Computed values

## tetragonal CuMgZnF$_6$ [P4$_2$nm]
r2SCAN and HSE06 results
electronic permittivity: 2.23
ionic permittivity: 4.21
refractive index: 1.49
birefringence: 0.011
reflectance below the gap: 0.039
electronic polarisability: 6.99 Å³ per formula unit

## orthorhombic Sm$_2$SiO$_4$Se [Pbcm]
r2SCAN results
rms displacement along one axis at 0 K (Sm): 0.033 Å
rms displacement along one axis at 0 K (Si): 0.039 Å
rms displacement along one axis at 0 K (O): 0.053 Å
rms displacement along one axis at 0 K (Se): 0.043 Å

## orthorhombic antimony selenoiodide [Pnma]
HSE06 + spin-orbit coupling results
undoped Seebeck coefficient (a, 900 K): -303 μV/K
undoped Seebeck coefficient (b, 900 K): -692 μV/K
undoped Seebeck coefficient (c, 900 K): -545 μV/K

## ThTa2O7 [C2/m]
r2SCAN results
rms displacement at 298 K (Th, a): 0.078 Å
rms displacement at 298 K (Th, b): 0.059 Å
rms displacement at 298 K (Th, c): 0.062 Å
rms displacement at 298 K (Ta, a): 0.060 Å
rms displacement at 298 K (Ta, b): 0.057 Å
rms displacement at 298 K (Ta, c): 0.055 Å